Computed values

Compound; System; Functional; Remark; Result
amorphous HfO2 with 6.7 OH per nm²; reaction O-H* + Ta(NtBu)(NEt2)3 → O-Ta(NtBu)(NEt2)2* + HNEt2 (first ligand exchange), 1.19 nm² cell; rev-vdW-DF2//r²SCAN+rVV10; "r2SCAN+rVV10 missed its lab check on barriers; a barrierless path may exist; crowded by its periodic images; one patch of a glass that a learned potential made"; "activation barrier relative to the adsorbed state 0.02 eV; transition state energy with respect to the isolated reactants -1.31 eV"
α-SiO2 (cristobalite) (101) functionalized with 4.9 NH2 groups per nm²; "etch step (*O)SiF3 + HCl(g) → *OH + SiClF3(g) (HCl breaking the last Si-O back bond; once the site has reacted with 2 HF), computational cell spanning 1.63 nm² in the surface plane"; rev-vdW-DF2//r²SCAN+rVV10; "r2SCAN+rVV10 missed its lab check on barriers; a higher saddle may lie on the way; a proton is already shared or passed in the adsorbed state; the surface is metastable, as it has a lower form"; activation barrier relative to the adsorbed reactants 1.73 eV